Cd2HfZrN4 [P2/m], on the lattice of Mg2HfZrN4 | PBEsol | shear modulus (Hill average) 112.0 GPa | Young's modulus (Hill average) 299.6 GPa | Poisson's ratio (Hill average) 0.338 | longitudinal speed of sound in a polycrystal 6.701 km/s | transverse speed of sound in a polycrystal 3.314 km/s
Co₃Ni₃Ru₂ [Pmmm] | PET-OMat-S (machine-learned potential) | shear modulus (Hill average) 95.58 GPa | Young's modulus (Hill average) 243.9 GPa | Poisson's ratio (Hill average) 0.276 | longitudinal speed of sound in a polycrystal 5.565 km/s | transverse speed of sound in a polycrystal 3.096 km/s | elastic Debye temperature 454.1 K
InB₃Al₄N₈ [R3m] | PET-OMat-S (machine-learned potential) | shear modulus (Hill average) 51.22 GPa | Young's modulus (Hill average) 142.0 GPa | elastic constant C11 251.0 GPa | elastic constant C12 226.6 GPa | elastic constant C13 96.34 GPa | elastic constant C33 553.8 GPa
W₄N₃ [Cmmm] | PET-MAD-S 1.6 (machine-learned potential) | shear modulus (Hill average) 109.8 GPa | Young's modulus (Hill average) 296.1 GPa | Poisson's ratio (Hill average) 0.349 | longitudinal speed of sound in a polycrystal 5.312 km/s | transverse speed of sound in a polycrystal 2.558 km/s | elastic Debye temperature 385.1 K
RbLiHfF₆ [P312] | vdW-DF-C09 | shear modulus (Hill average) 11.48 GPa | Young's modulus (Hill average) 30.38 GPa | elastic constant C11 52.69 GPa | elastic constant C12 24.93 GPa | elastic constant C13 20.68 GPa
Mg₂Cd₃Te₅ [I-4m2] | r2SCAN | shear modulus (Hill average) 13.83 GPa | Young's modulus (Hill average) 37.10 GPa | elastic constant C11 61.72 GPa | elastic constant C12 22.61 GPa | elastic constant C13 33.41 GPa
MnNi₂Bi [P4/mmm] | PET-OMat-S (machine-learned potential) | shear modulus (Hill average) 27.03 GPa | Young's modulus (Hill average) 71.89 GPa | elastic constant C11 104.9 GPa | elastic constant C12 29.91 GPa | elastic constant C13 86.51 GPa | elastic constant C33 140.6 GPa
Nb₇Mo [P4/mmm] | SevenNet-0 (machine-learned potential) | shear modulus (Hill average) 9.71 GPa | Young's modulus (Hill average) 28.64 GPa | elastic constant C11 234.0 GPa | elastic constant C12 173.9 GPa | elastic constant C13 170.8 GPa | elastic constant C33 228.8 GPa
Al₄GaN₄As [I-4m2] | PET-MAD-S 1.6 (machine-learned potential) | shear modulus (Hill average) 82.20 GPa | Young's modulus (Hill average) 211.0 GPa | elastic constant C11 262.8 GPa | elastic constant C12 96.17 GPa | elastic constant C13 125.9 GPa | elastic constant C33 238.6 GPa
NaVN2 [Fd-3m] | PBEsol | shear modulus (Hill average) 17.35 GPa | Young's modulus (Hill average) 49.46 GPa | elastic constant C11 122.0 GPa | elastic constant C12 103.9 GPa | elastic constant C44 26.80 GPa
Sr2Ni3 [P-3m1] | SevenNet-l3i5 (machine-learned potential) | shear modulus (Hill average) 21.94 GPa | Young's modulus (Hill average) 58.31 GPa | elastic constant C11 124.8 GPa | elastic constant C12 68.49 GPa | elastic constant C13 12.38 GPa | elastic constant C33 95.64 GPa
Cd₃PbSe₂Te₂ [Fmm2] | PET-OMat-S (machine-learned potential) | shear modulus (Hill average) 7.63 GPa | Young's modulus (Hill average) 21.23 GPa | Poisson's ratio (Hill average) 0.392 | longitudinal speed of sound in a polycrystal 2.765 km/s | transverse speed of sound in a polycrystal 1.167 km/s | elastic Debye temperature 119.6 K
Lu2SnSe [R-3m] | PET-OMat-S (machine-learned potential) | shear modulus (Hill average) 22.66 GPa | Young's modulus (Hill average) 60.70 GPa | elastic constant C11 80.88 GPa | elastic constant C12 50.43 GPa | elastic constant C13 51.72 GPa | elastic constant C33 102.3 GPa
ZnSb2Te [R3m] | PET-OMAD-S+D3(BJ) (machine-learned potential) | shear modulus (Hill average) 22.43 GPa | Young's modulus (Hill average) 57.30 GPa | elastic constant C11 69.89 GPa | elastic constant C12 31.28 GPa | elastic constant C13 25.71 GPa | elastic constant C33 81.56 GPa
RhZn₇ [Fm-3m] | SG4 | shear modulus (Hill average) 44.68 GPa | Young's modulus (Hill average) 119.8 GPa | elastic constant C11 155.1 GPa | elastic constant C12 110.7 GPa | elastic constant C44 71.22 GPa | Poisson's ratio (Hill average) 0.341
Pd₂Al [P6₃/mmc] | PET-MAD-S 1.6 (machine-learned potential) | shear modulus (Hill average) 40.99 GPa | Young's modulus (Hill average) 113.2 GPa | elastic constant C11 228.0 GPa | elastic constant C12 174.0 GPa | elastic constant C13 91.11 GPa | elastic constant C33 266.1 GPa
Y3SbO6 [R-3] | PBEsol | shear modulus (Hill average) 54.51 GPa | Young's modulus (Hill average) 145.1 GPa | elastic constant C11 222.2 GPa | elastic constant C12 91.36 GPa | elastic constant C13 114.9 GPa
RbLi₂BrCl₂ [Immm] | PBEsol | shear modulus (Hill average) 11.41 GPa | Young's modulus (Hill average) 29.34 GPa | Poisson's ratio (Hill average) 0.286 | longitudinal speed of sound in a polycrystal 3.620 km/s | transverse speed of sound in a polycrystal 1.981 km/s
Pt [R-3m] | CHGNet 0.3.0 (machine-learned potential) | shear modulus (Hill average) 24.74 GPa | Young's modulus (Hill average) 71.63 GPa | energy relative to the fcc structure 2.87 meV/atom | Poisson's ratio (Hill average) 0.448 | longitudinal speed of sound in a polycrystal 3.562 km/s | transverse speed of sound in a polycrystal 1.096 km/s; vs experiment: Pt (Fm-3m): Poisson's ratio = 0.39 (298 K, annealed), transverse speed of sound = 1.73 km/s (293 K); Pt (fcc, Fm-3m): Young's modulus = 170 GPa; Pt (phase not stated): shear modulus = 61 GPa (78 K, wire, torsional oscillation), longitudinal speed of sound = 3.96 km/s (293 K, isotropic solid)
Mg₂FeIr₄Ge₃ [P-4m2] | PET-OMat-S (machine-learned potential) | shear modulus (Hill average) 23.10 GPa | Young's modulus (Hill average) 65.80 GPa | elastic constant C11 148.6 GPa | elastic constant C12 138.0 GPa | elastic constant C13 131.2 GPa | elastic constant C33 223.6 GPa
LuCu₆N₈ [Fm-3m], in the LuCu₆O₈ lattice | SevenNet-l3i5 (machine-learned potential) | shear modulus (Hill average) 12.78 GPa | Young's modulus (Hill average) 37.23 GPa | elastic constant C11 149.3 GPa | elastic constant C12 139.3 GPa | elastic constant C44 23.41 GPa | Poisson's ratio (Hill average) 0.457
Sr₂PtCd [R3m] | PET-MAD-S 1.6 (machine-learned potential) | shear modulus (Hill average) 11.74 GPa | Young's modulus (Hill average) 31.67 GPa | elastic constant C11 63.64 GPa | elastic constant C12 47.64 GPa | elastic constant C13 17.68 GPa | elastic constant C33 41.60 GPa
Ti₂TaC [P6₃/mmc] | HSE06 (remark: doubtful: the cell is unstable against strain in DFT) | shear modulus (Hill average) 62.43 GPa | Young's modulus (Hill average) 168.2 GPa | elastic constant C11 326.2 GPa | elastic constant C12 168.3 GPa | elastic constant C13 82.05 GPa | elastic constant C33 343.3 GPa
Hg3Zn3Se4Te2 [Cm] | Stillinger-Weber (force field) | shear modulus (Hill average) 22.83 GPa | Young's modulus (Hill average) 60.56 GPa | Poisson's ratio (Hill average) 0.327 | longitudinal speed of sound in a polycrystal 3.569 km/s | transverse speed of sound in a polycrystal 1.811 km/s | elastic Debye temperature 200.9 K